Relaxed structures from a DFT study of interstitial O near the interface of SiO2 on Si0.75Ge0.25(001) strained to Si

They can include metastable forms and reference structures, such as a clean host or a free molecule. Learned potentials proposed many of the starting structures, and made any amorphous part.

A periodic cell (Ge20H6O70Si113, charge -1, net moment 1 μB), relaxed in r2SCAN:
209
Lattice="10.8886 0 0 0 10.8886 0 0.5327 0.1803 30.2467" pbc="T T T"
O 8.351 2.698 0.249
O 2.843 8.186 0.172
Si 4.417 4.092 0.641
Si 1.687 7.085 0.599
Si 3.968 9.312 0.62
Si 1.293 1.265 0.691
Si 7.272 1.549 0.748
Si 9.164 9.091 0.744
Si 9.469 3.762 0.838
Si 7.471 7.369 0.755
Si 2.831 5.399 1.852
Si 5.602 8.194 1.941
Si 2.845 0.034 1.954
Si 5.703 2.752 2.048
Si 8.34 5.514 1.957
Si 0.117 8.191 1.96
Si 8.31 10.839 2.09
Si 0.064 2.584 2.18
Si 4.227 1.398 3.317
Si 1.511 4.061 3.316
Si 4.22 6.769 3.256
Si 1.487 9.551 3.331
Si 7.014 4.144 3.387
Si 9.712 6.801 3.368
Si 6.866 9.547 3.404
Si 9.624 1.266 3.521
Si 2.883 8.17 4.644
Si 2.889 2.757 4.706
Ge 5.55 5.442 4.738
Si 8.31 8.185 4.705
Si 8.323 2.754 4.773
Ge 0.149 5.406 4.753
Ge 0.14 10.813 4.837
Ge 5.519 10.908 4.781
Ge 1.527 1.397 6.145
Ge 1.543 6.836 6.12
Ge 6.953 6.842 6.14
Si 4.161 9.503 6.131
Ge 6.937 1.413 6.168
Si 4.2 4.081 6.151
Si 9.669 4.061 6.174
Si 9.619 9.477 6.187
Si 5.556 2.761 7.545
Si 8.31 5.433 7.516
Si 2.875 5.453 7.533
Si 5.548 8.2 7.519
Si 11.012 8.155 7.527
Si 2.852 10.877 7.525
Si 8.299 10.892 7.538
Si 0.133 2.731 7.552
Si 4.189 1.387 8.864
Si 9.64 1.38 8.911
Si 1.515 4.081 8.888
Si 6.952 4.093 8.896
Si 4.205 6.844 8.902
Si 9.655 6.797 8.877
Si 1.482 9.521 8.881
Si 6.917 9.545 8.886
Si 8.295 8.172 10.208
Si 2.886 2.752 10.258
Si 8.302 2.758 10.291
Ge 11.005 5.414 10.272
Ge 5.575 5.458 10.28
Si 2.849 8.21 10.275
Ge 5.525 10.919 10.267
Ge 10.999 10.871 10.285
Si 9.592 9.488 11.629
Ge 1.534 1.389 11.666
Ge 6.884 1.435 11.699
Si 4.213 4.095 11.678
Si 9.652 4.08 11.708
Ge 1.504 6.811 11.68
Ge 6.974 6.851 11.691
Si 4.162 9.58 11.683
Si 11.045 2.734 13.041
Si 10.917 8.127 13.008
Si 5.552 8.25 13
Si 8.222 10.836 12.969
Si 5.53 2.822 13.145
Si 2.907 5.449 13.068
Si 8.328 5.456 13.098
Si 2.852 10.926 13.128
Si 9.607 1.3 14.227
Si 1.401 9.458 14.308
Si 1.55 4.076 14.413
Si 4.267 6.895 14.377
Si 6.886 9.546 14.419
Si 4.174 1.468 14.535
Si 6.963 4.168 14.505
Si 9.624 6.831 14.511
Si 10.874 10.772 15.592
Si 8.386 2.68 15.663
Si 2.795 8.185 15.676
Ge 5.598 0.098 15.845
Ge 11.08 5.437 15.81
Si 8.231 8.23 15.837
Ge 5.762 5.765 15.874
Si 3.017 2.998 15.962
O 1.018 0.937 16.305
Si 10.05 3.656 16.985
Si 3.938 9.721 16.979
Si 7.303 1.222 17.125
Si 4.197 4.625 17.117
Si 1.798 6.611 17.116
Si 9.39 9.78 17.104
O 2.293 2.644 17.449
Si 0.779 2.038 17.473
O 2.994 5.623 17.636
Ge 6.888 7.219 17.561
O 8.352 10.951 17.635
H 2.995 10.656 17.651
H 9.534 4.041 18.31
O 6.82 2.123 18.383
O 4.988 4.037 18.409
O 1.058 7.247 18.409
O 9.97 9.009 18.427
Si 5.232 8.668 18.529
O 11.193 1.242 18.795
Si 6.3 3.453 19.158
O 9.542 6.45 19.151
Si 10.591 7.691 19.168
O 7.492 4.552 19.265
O 5.862 9.911 19.414
Si 7.967 6.107 19.512
O 4.401 7.697 19.54
Si 10.902 1.231 20.389
O 5.836 2.978 20.604
O 9.306 1.168 20.72
O 11.025 8.131 20.655
O 0.657 2.584 20.96
Si 5.604 10.341 20.971
O 0.672 10.757 20.983
O 4.596 0.707 21.15
O 7.813 6.503 21.058
Si 4.487 7.561 21.171
O 3.254 2.93 21.25
Si 4.704 2.288 21.518
O 5.454 6.345 21.535
Si 10.895 9.416 21.625
O 7.012 10.857 21.551
O 1.598 4.929 21.724
O 2.977 7.255 21.684
O 4.983 9.035 21.696
Si 8.56 0.233 21.835
Si 1.795 3.311 21.846
O 9.316 9.695 21.847
Si 6.916 6.265 22.502
Si 2.345 6.08 22.589
O 6.95 4.629 22.87
O 5.211 2.549 23.03
O 0.71 9.145 23.036
O 8.717 0.942 23.27
O 1.581 2.758 23.346
O 3.53 5.32 23.385
O 8.247 6.85 23.466
O 6.003 7.099 23.622
O 1.365 6.712 23.704
Si 6.219 3.564 23.823
H 2.029 3.194 24.08
Si 0.76 8.101 24.265
Si 8.072 1.225 24.717
O 7.233 2.6 24.655
Si 3.952 5.134 24.92
Si 8.72 7.207 24.945
O 10.219 7.802 24.904
O 5.343 4.336 24.956
O 7.156 10.829 25.15
O 1.665 8.769 25.413
O 2.755 4.183 25.524
O 9.313 1.442 25.744
O 3.981 6.527 25.722
O 8.738 5.819 25.82
O 7.92 8.353 25.81
O 5.407 8.852 26.009
Si 6.878 9.543 26.113
H 2.989 10.702 26.344
O 0.774 2.664 26.392
Si 4.558 7.659 26.714
Si 2.262 9.488 26.724
Si 2.049 3.557 26.828
Si 10.163 2.224 26.863
O 9.392 3.601 27.255
Si 8.988 5.179 27.266
O 3.287 8.407 27.404
O 3.133 2.621 27.582
O 6.964 10.175 27.631
O 5.305 4.163 27.687
O 1.637 4.771 27.807
O 5.468 6.854 27.81
O 1.078 9.92 27.758
O 5.395 1.449 27.977
O 10.189 6.021 27.996
O 10.354 1.171 28.094
O 7.635 5.319 28.139
Si 4.585 2.82 28.252
Si 6.05 5.448 28.36
Si 6.189 0.222 28.693
Si 0.611 5.516 28.798
Si 11.033 10.752 28.777
O 9.926 9.742 29.417
O 1.421 6.719 29.517
O 5.139 10.191 29.531
H 7.714 7.329 29.568
O 7.251 0.924 29.691
O 4.43 3.102 29.849
O 10.982 4.439 29.884
H 2.343 2.412 29.968
O 5.77 5.366 29.97
O 0.987 0.328 30.081

A periodic cell (Ge20H6O70Si113), relaxed in r2SCAN:
209
Lattice="10.8886 0 0 0 10.8886 0 0.5327 0.1803 30.2467" pbc="T T T"
O 2.827 8.197 0.173
O 8.339 2.717 0.269
Si 1.672 7.104 0.626
Si 1.283 1.256 0.713
Si 4.389 4.105 0.668
Si 3.944 9.32 0.653
Si 7.258 1.577 0.784
Si 7.458 7.37 0.77
Si 9.15 9.088 0.758
Si 9.461 3.767 0.88
Si 2.812 5.412 1.872
Si 2.833 0.04 1.986
Si 8.329 5.522 1.98
Si 0.102 8.202 1.985
Si 5.589 8.198 1.953
Si 5.685 2.768 2.072
Si 8.298 10.846 2.096
Si 0.058 2.58 2.201
Si 4.22 1.403 3.338
Si 1.501 4.063 3.331
Si 4.209 6.775 3.269
Si 7.003 4.155 3.406
Si 9.705 6.806 3.387
Si 1.474 9.557 3.355
Si 6.858 9.552 3.411
Si 9.613 1.263 3.534
Si 2.882 2.763 4.718
Ge 5.539 5.451 4.75
Si 2.875 8.174 4.657
Si 8.302 8.192 4.712
Si 8.314 2.756 4.781
Ge 0.142 5.408 4.766
Ge 5.515 10.911 4.793
Ge 0.128 10.817 4.853
Ge 1.539 6.837 6.128
Ge 6.947 6.849 6.142
Si 4.157 9.504 6.139
Ge 1.521 1.401 6.151
Ge 6.933 1.415 6.176
Si 4.195 4.085 6.158
Si 9.661 4.061 6.179
Si 9.611 9.478 6.196
Si 5.552 2.765 7.546
Si 8.303 5.438 7.512
Si 2.872 5.454 7.537
Si 5.546 8.2 7.522
Si 11.008 8.157 7.528
Si 2.846 10.879 7.524
Si 8.296 10.894 7.543
Si 11.017 2.731 7.553
Si 4.184 1.389 8.859
Si 9.64 1.38 8.911
Si 1.514 4.078 8.884
Si 6.949 4.099 8.89
Si 4.207 6.841 8.903
Si 9.651 6.796 8.87
Si 1.478 9.525 8.879
Si 6.916 9.544 8.884
Si 8.298 8.173 10.202
Si 2.883 2.748 10.255
Si 8.302 2.766 10.276
Ge 11.001 5.412 10.255
Ge 5.572 5.451 10.284
Si 2.851 8.213 10.261
Ge 5.523 10.92 10.253
Ge 10.999 10.873 10.287
Ge 1.507 6.806 11.648
Si 9.595 9.485 11.626
Ge 1.535 1.389 11.671
Ge 6.885 1.44 11.669
Si 4.212 4.079 11.678
Si 9.66 4.077 11.693
Ge 6.978 6.85 11.68
Si 4.16 9.585 11.667
Si 8.224 10.858 12.941
Si 11.045 2.738 13.041
Si 2.892 5.441 13.041
Si 10.941 8.119 12.985
Si 5.556 8.258 12.973
Si 5.529 2.788 13.137
Si 8.338 5.451 13.074
Si 2.859 10.923 13.125
Si 9.609 1.3 14.223
Si 4.249 6.898 14.318
Si 1.417 9.448 14.297
Si 1.55 4.08 14.412
Si 6.871 9.588 14.377
Si 6.979 4.136 14.458
Si 9.654 6.819 14.474
Si 4.179 1.441 14.556
Si 10.896 10.77 15.57
Si 8.379 2.666 15.665
Si 2.814 8.175 15.665
Si 8.282 8.292 15.71
Ge 11.082 5.434 15.827
Ge 5.731 5.721 15.756
Ge 5.583 10.949 15.899
Si 3.019 2.989 15.953
O 1.068 0.913 16.279
Si 10.067 3.62 16.972
Si 7.306 1.208 17.14
Si 4.21 4.619 17.083
Si 1.828 6.609 17.102
Si 3.963 9.622 17.07
Si 9.409 9.79 17.076
Ge 6.896 7.223 17.289
Si 0.803 2.008 17.446
O 2.307 2.636 17.45
O 3.034 5.634 17.634
O 8.368 10.942 17.639
H 3.024 10.537 17.777
H 9.588 3.959 18.325
O 6.848 2.1 18.429
O 5.03 4.036 18.363
O 1.149 7.297 18.41
O 9.979 8.984 18.387
Si 5.34 8.551 18.575
O 11.205 1.19 18.757
O 9.649 6.392 19.021
Si 6.341 3.476 19.121
Si 8.032 6.137 19.052
Si 10.64 7.688 19.117
O 7.533 4.59 19.186
O 5.967 9.831 19.414
O 4.721 7.528 19.704
Si 10.952 1.212 20.353
O 7.513 7.02 20.371
O 5.886 3.123 20.616
O 10.996 8.114 20.636
O 9.368 1.187 20.742
O 0.737 2.569 20.877
Si 5.683 10.381 20.918
O 4.69 0.767 20.968
O 0.712 10.735 20.961
O 3.311 2.949 21.25
Si 4.617 7.63 21.325
Si 4.767 2.313 21.455
O 8.157 6.313 21.511
O 7.066 10.902 21.541
O 1.647 4.944 21.614
Si 10.92 9.407 21.608
O 3.095 7.246 21.731
O 5.005 9.154 21.746
Si 1.83 3.325 21.786
Si 8.611 0.264 21.853
O 9.356 9.72 21.889
O 5.58 6.601 22.117
Si 2.365 6.056 22.545
Si 6.993 6.093 22.68
O 5.259 2.443 22.995
O 0.761 9.105 23.012
O 6.973 4.52 23.059
O 8.723 0.983 23.291
O 1.548 2.808 23.288
O 3.505 5.24 23.361
O 1.337 6.649 23.638
Si 6.171 3.404 23.926
H 1.934 3.256 24.047
O 7.416 6.959 23.979
Si 0.596 7.985 24.164
O 9.928 7.65 24.386
Si 8.107 1.159 24.767
O 7.163 2.472 24.788
Si 3.895 5.084 24.91
O 5.24 4.207 24.975
Si 8.564 7.197 25.094
O 7.265 10.711 25.168
O 2.66 4.246 25.55
O 1.227 8.503 25.548
O 4.103 6.536 25.571
O 9.337 1.418 25.782
O 8.795 5.78 25.851
H 2.713 10.517 25.938
O 5.518 8.781 25.986
O 8.079 8.364 26.119
Si 6.947 9.525 26.232
O 0.736 2.691 26.422
Si 2.084 9.376 26.611
Si 4.566 7.645 26.659
Si 10.149 2.213 26.921
Si 2.004 3.581 26.866
O 3.245 8.396 27.222
O 9.345 3.572 27.316
Si 8.972 5.153 27.328
O 3.107 2.64 27.573
O 5.268 4.174 27.694
O 6.931 10.219 27.697
O 1.615 4.794 27.848
O 5.384 6.844 27.817
O 1.099 9.934 27.773
O 5.35 1.466 27.995
O 10.36 1.162 28.14
O 7.584 5.348 28.119
O 10.156 6.009 28.053
Si 4.546 2.838 28.274
Si 6.003 5.455 28.382
Si 6.142 0.265 28.751
Si 11.04 10.733 28.812
Si 0.594 5.53 28.853
O 9.928 9.716 29.421
O 1.399 6.75 29.537
H 7.705 7.326 29.581
O 5.098 10.218 29.563
O 7.21 0.976 29.722
O 4.387 3.129 29.864
O 10.986 4.443 29.93
H 2.315 2.385 29.963
O 5.747 5.375 29.986
O 0.986 0.296 30.118

A periodic cell (Ge20H6O70Si113), relaxed in r2SCAN:
209
Lattice="10.8886 0 0 0 10.8886 0 0.5327 0.1803 30.2467" pbc="T T T"
O 2.804 8.214 0.144
O 8.315 2.726 0.248
Si 4.407 4.136 0.644
Si 1.645 7.119 0.586
Si 3.929 9.334 0.619
Si 1.281 1.3 0.72
Si 9.139 9.123 0.744
Si 7.24 1.58 0.762
Si 9.428 3.797 0.836
Si 7.45 7.394 0.756
Si 2.804 5.433 1.839
Si 5.574 8.218 1.934
Si 2.827 0.055 1.97
Si 8.314 5.542 1.971
Si 0.09 8.22 1.965
Si 5.681 2.787 2.06
Si 8.283 10.866 2.094
Si 10.925 2.627 2.177
Si 4.212 1.418 3.327
Si 1.495 4.087 3.315
Si 4.197 6.791 3.254
Si 1.467 9.569 3.341
Si 6.996 4.167 3.404
Si 9.696 6.822 3.376
Si 6.844 9.564 3.404
Si 9.605 1.294 3.518
Si 2.869 2.775 4.708
Ge 5.524 5.462 4.742
Si 2.865 8.186 4.652
Si 8.29 8.201 4.708
Ge 5.504 0.035 4.789
Si 8.307 2.77 4.784
Ge 0.135 5.425 4.759
Ge 0.118 10.835 4.837
Ge 1.513 1.408 6.147
Ge 1.531 6.847 6.13
Ge 6.938 6.854 6.143
Si 4.149 9.513 6.14
Ge 6.925 1.422 6.177
Si 4.184 4.091 6.155
Si 9.659 4.072 6.181
Si 9.604 9.49 6.189
Si 5.541 2.769 7.55
Si 8.296 5.442 7.519
Si 2.863 5.458 7.542
Si 5.537 8.206 7.528
Si 10.997 8.165 7.531
Si 2.836 10.886 7.529
Si 8.287 10.898 7.547
Si 11.011 2.736 7.558
Si 4.176 1.391 8.871
Si 9.634 1.38 8.918
Si 1.508 4.078 8.896
Si 6.943 4.096 8.899
Si 4.199 6.841 8.911
Si 9.644 6.801 8.881
Si 1.47 9.526 8.888
Si 6.91 9.546 8.896
Si 8.287 8.171 10.222
Si 2.876 2.748 10.275
Si 8.294 2.758 10.291
Ge 5.566 5.449 10.293
Ge 10.994 5.41 10.271
Si 2.842 8.21 10.276
Ge 5.514 10.919 10.269
Ge 10.988 10.868 10.299
Si 9.587 9.479 11.649
Ge 1.527 1.379 11.683
Ge 6.881 1.429 11.696
Si 4.213 4.078 11.699
Si 9.649 4.073 11.71
Ge 1.504 6.798 11.671
Ge 6.969 6.84 11.702
Si 4.158 9.574 11.686
Si 10.925 8.102 13.01
Si 5.547 8.241 13.005
Si 8.205 10.832 12.979
Si 11.031 2.724 13.053
Si 2.901 5.443 13.071
Si 8.327 5.441 13.105
Si 2.852 10.909 13.138
Si 5.537 2.794 13.165
Si 9.586 1.294 14.241
Si 1.413 9.425 14.312
Si 1.55 4.065 14.412
Si 4.257 6.892 14.383
Si 6.871 9.537 14.432
Si 6.971 4.148 14.519
Si 9.636 6.805 14.514
Si 4.187 1.426 14.556
Si 10.889 10.758 15.562
Si 8.375 2.659 15.709
Si 2.796 8.165 15.714
Ge 11.083 5.411 15.829
Si 8.268 8.243 15.815
Si 3.038 2.985 15.935
Ge 5.761 5.758 15.862
Ge 5.572 10.924 15.913
O 1.086 0.933 16.188
Si 10.085 3.607 16.999
Si 4.203 4.609 17.101
Si 1.804 6.578 17.134
Si 3.932 9.639 17.106
Si 9.427 9.779 17.107
Si 7.296 1.17 17.153
Si 0.831 1.989 17.392
O 2.336 2.607 17.431
Ge 6.902 7.235 17.51
O 3.015 5.607 17.664
O 8.366 10.917 17.666
H 2.987 10.575 17.777
O 4.997 3.978 18.378
H 9.671 3.953 18.371
O 9.994 8.98 18.427
O 6.791 2.022 18.452
O 1.091 7.217 18.452
Si 5.289 8.596 18.649
O 0.353 1.095 18.658
Si 6.33 3.43 19.102
O 7.546 4.508 19.083
O 9.559 6.416 19.148
Si 10.605 7.664 19.165
Si 7.975 6.06 19.359
O 5.874 9.865 19.52
O 4.713 7.533 19.763
Si 11.097 1.15 20.261
O 5.939 3.172 20.633
O 1 2.455 20.717
O 10.955 8.072 20.689
O 9.562 1.301 20.754
O 7.703 6.351 20.949
O 0.794 10.651 20.861
O 4.692 0.869 21.028
Si 5.805 10.593 20.956
O 7.219 0.351 21.299
O 3.406 3.143 21.324
Si 4.355 7.476 21.337
Si 4.819 2.417 21.506
O 2.863 6.899 21.506
Si 10.941 9.409 21.594
Si 8.727 0.405 21.81
Si 1.874 3.184 21.838
O 1.386 4.734 21.908
O 9.389 9.817 21.853
O 4.21 9.002 21.98
O 5.446 6.629 22.158
O 5.601 9.47 22.16
Si 6.972 6.148 22.39
Si 2.22 5.917 22.614
O 7.019 4.6 22.891
O 5.328 2.527 23.038
O 0.795 9.141 22.994
O 1.651 2.394 23.23
O 8.756 1.044 23.282
O 3.456 5.22 23.385
O 7.629 7.03 23.582
O 1.339 6.689 23.71
Si 6.267 3.547 23.877
H 1.901 2.814 24.058
Si 0.637 8.062 24.184
O 9.977 7.748 24.421
Si 8.113 1.246 24.743
O 7.279 2.635 24.744
O 5.367 4.397 24.918
Si 3.927 5.12 24.915
Si 8.539 7.253 24.905
O 7.185 10.847 25.13
O 1.285 8.625 25.534
O 2.775 4.195 25.582
O 4.038 6.589 25.566
O 8.684 5.85 25.724
O 9.347 1.419 25.773
O 7.949 8.411 25.884
O 5.428 8.861 25.945
H 2.781 10.609 26.028
Si 6.87 9.598 26.13
O 0.756 2.712 26.379
Si 4.529 7.694 26.646
Si 2.11 9.461 26.646
Si 10.156 2.261 26.881
Si 2.026 3.586 26.87
O 9.347 3.64 27.186
Si 8.943 5.218 27.196
O 3.226 8.435 27.265
O 3.082 2.63 27.628
O 6.917 10.225 27.632
O 5.24 4.191 27.662
O 1.601 4.813 27.818
O 5.382 6.873 27.767
O 1.083 10.007 27.776
O 10.155 6.06 27.903
O 5.36 1.482 27.97
O 7.575 5.375 28.037
O 10.358 1.248 28.136
Si 4.549 2.846 28.269
Si 5.996 5.478 28.328
Si 6.144 0.263 28.712
Si 0.548 5.57 28.777
Si 11.021 10.807 28.809
O 9.91 9.785 29.414
O 1.351 6.774 29.501
O 5.095 10.219 29.524
H 7.705 7.333 29.567
O 7.21 0.961 29.7
O 10.884 4.498 29.843
O 4.426 3.133 29.859
O 5.757 5.393 29.937
H 2.336 2.437 29.989
O 0.969 0.36 30.116

A periodic cell (Ge20H6O70Si113), relaxed in r2SCAN:
209
Lattice="10.8886 0 0 0 10.8886 0 0.5327 0.1803 30.2467" pbc="T T T"
O 2.829 8.226 0.187
O 8.35 2.749 0.274
Si 1.676 7.133 0.641
Si 1.296 1.284 0.722
Si 4.398 4.153 0.695
Si 9.16 9.134 0.739
Si 3.937 9.355 0.672
Si 7.257 1.631 0.811
Si 7.47 7.404 0.756
Si 9.482 3.795 0.871
Si 2.812 5.444 1.891
Si 5.597 8.222 1.945
Si 2.828 0.062 2.01
Si 8.342 5.552 1.967
Si 0.1 8.236 1.984
Si 5.688 2.811 2.099
Si 8.298 10.875 2.093
Si 0.059 2.599 2.204
Si 4.224 1.424 3.348
Si 1.505 4.077 3.335
Si 4.218 6.802 3.276
Si 7.019 4.189 3.415
Si 9.709 6.828 3.384
Si 1.471 9.575 3.368
Si 6.864 9.569 3.407
Si 9.614 1.283 3.538
Si 2.881 2.775 4.725
Si 2.876 8.188 4.664
Si 8.301 8.203 4.712
Ge 5.517 0.031 4.793
Si 8.315 2.771 4.786
Ge 0.139 5.42 4.763
Ge 5.543 5.472 4.756
Ge 0.122 10.832 4.861
Ge 1.54 6.84 6.127
Ge 6.951 6.86 6.149
Si 4.16 9.512 6.142
Ge 1.523 1.408 6.155
Ge 6.934 1.419 6.175
Si 4.199 4.092 6.158
Si 9.666 4.07 6.182
Si 9.609 9.483 6.197
Si 5.546 2.761 7.544
Si 8.302 5.438 7.515
Si 2.869 5.452 7.536
Si 5.545 8.203 7.526
Si 11.003 8.153 7.525
Si 2.845 10.88 7.528
Si 8.29 10.891 7.543
Si 11.016 2.732 7.555
Si 4.184 1.384 8.864
Si 9.638 1.371 8.905
Si 1.514 4.072 8.886
Si 6.948 4.086 8.884
Si 4.205 6.833 8.898
Si 9.649 6.793 8.874
Si 1.476 9.515 8.872
Si 6.915 9.54 8.89
Si 8.29 8.161 10.209
Si 2.876 2.736 10.261
Si 8.294 2.745 10.27
Ge 5.567 5.433 10.271
Ge 10.995 5.398 10.255
Si 2.843 8.197 10.253
Ge 5.52 10.91 10.258
Ge 10.991 10.855 10.278
Ge 1.506 6.786 11.644
Si 9.595 9.47 11.629
Ge 1.523 1.363 11.662
Ge 6.891 1.415 11.68
Si 4.217 4.063 11.675
Si 9.647 4.053 11.682
Ge 6.97 6.819 11.674
Si 4.155 9.56 11.656
Si 11.02 2.704 13.025
Si 2.894 5.421 13.034
Si 10.931 8.089 12.98
Si 5.538 8.217 12.959
Si 8.224 10.827 12.962
Si 5.534 2.771 13.137
Si 8.322 5.412 13.07
Si 2.846 10.889 13.107
Si 9.595 1.284 14.25
Si 4.237 6.876 14.332
Si 1.409 9.414 14.289
Si 1.538 4.043 14.368
Si 6.867 9.515 14.366
Si 4.176 1.4 14.518
Si 6.969 4.116 14.484
Si 9.641 6.777 14.459
Si 10.888 10.726 15.563
Si 8.358 2.639 15.71
Si 2.791 8.147 15.681
Si 8.256 8.207 15.728
Ge 11.08 5.39 15.783
Ge 5.729 5.72 15.782
Ge 5.565 10.881 15.846
Si 3.011 2.951 15.886
O 1.083 0.818 16.307
Si 10.1 3.582 16.955
Si 4.177 4.575 17.027
Si 9.399 9.717 17.045
Si 7.269 1.101 17.106
Si 1.798 6.553 17.09
Si 3.955 9.599 17.07
Si 0.825 1.971 17.416
O 2.329 2.595 17.396
Ge 6.894 7.175 17.38
O 3.009 5.58 17.613
O 8.353 10.862 17.609
H 3.038 10.535 17.775
O 4.96 3.898 18.282
H 9.78 3.946 18.347
O 6.699 1.883 18.419
O 1.087 7.181 18.412
O 9.97 8.923 18.362
Si 5.346 8.56 18.585
O 11.218 1.232 18.765
O 7.558 4.351 18.773
Si 6.298 3.343 18.984
Si 7.978 5.906 19.092
O 9.553 6.364 19.075
Si 10.593 7.624 19.113
O 5.976 9.843 19.418
O 4.746 7.549 19.738
Si 10.949 1.234 20.355
O 5.916 3.179 20.538
O 7.524 6.059 20.634
O 10.973 8.082 20.617
O 9.358 1.221 20.728
O 4.677 0.853 20.897
O 0.741 2.573 20.924
Si 5.651 10.453 20.893
O 0.682 10.728 20.919
O 3.322 3.057 21.161
Si 4.567 7.718 21.347
Si 4.769 2.4 21.381
O 7.031 10.966 21.538
Si 10.878 9.4 21.554
O 1.614 4.974 21.684
O 3.053 7.295 21.73
O 4.911 9.262 21.723
Si 8.594 0.273 21.816
Si 1.855 3.355 21.788
O 9.304 9.712 21.778
Si 7.01 6.041 22.149
O 5.567 6.749 22.169
Si 2.354 6.104 22.579
O 5.243 2.544 22.924
O 6.966 4.593 22.866
O 8.172 6.979 22.867
O 0.707 9.142 22.966
O 8.771 0.925 23.277
O 1.685 2.785 23.287
O 3.527 5.316 23.371
O 1.356 6.727 23.685
Si 6.211 3.5 23.806
H 2.085 3.241 24.034
O 7.551 7.458 24.112
Si 0.727 8.121 24.207
O 7.225 2.55 24.628
Si 8.134 1.214 24.725
O 10.134 7.837 24.746
O 5.347 4.315 24.905
Si 3.973 5.152 24.907
O 7.284 10.798 25.214
Si 8.71 7.399 25.293
O 1.572 8.765 25.406
O 2.77 4.27 25.556
O 4.151 6.592 25.604
O 9.357 1.511 25.736
O 8.785 5.897 25.9
O 5.585 8.83 26.001
H 2.941 10.728 26.21
O 8.149 8.499 26.342
Si 6.974 9.626 26.296
O 0.766 2.758 26.368
Si 4.632 7.7 26.684
Si 2.247 9.52 26.665
Si 2.022 3.651 26.844
Si 10.186 2.275 26.88
O 9.391 3.635 27.291
O 3.334 8.464 27.285
Si 8.978 5.202 27.351
O 3.067 2.708 27.629
O 5.228 4.244 27.7
O 1.114 9.95 27.748
O 6.904 10.324 27.746
O 1.585 4.884 27.781
O 5.452 6.9 27.838
O 5.315 1.538 28.009
O 10.401 1.205 28.085
O 7.588 5.32 28.148
O 10.136 6.068 28.106
Si 4.518 2.908 28.299
Si 6.012 5.491 28.403
Si 6.099 0.351 28.789
Si 11.067 10.778 28.78
Si 0.597 5.569 28.853
O 9.949 9.778 29.408
O 1.413 6.771 29.551
H 7.714 7.355 29.569
O 5.058 10.294 29.59
O 7.164 1.061 29.758
O 4.394 3.183 29.89
O 11.016 4.449 29.913
H 2.353 2.439 30.013
O 5.755 5.417 30.006
O 1.023 0.347 30.077
